hydroxylated wurtzite ZnO(0001), with 5.6 bridging OH per nm², surface Zn atom (bonded to 4 O; 1.2 Å below the adsorbate-free surface's top heavy atom) beside intact adsorbed trisilylamine, coverage 0.92 per nm²
functional: r2SCAN ΔSCF on r2SCAN+rVV10 geometries
remark: its lab check passed, but had no case like this; the slab has an unscreened polarization field; at best metastable, as a reacted form is lower; a bond of the surface opens
core-hole screening contribution to the Zn 2p3/2 BE shift relative to the substrate signal: 0.11 eV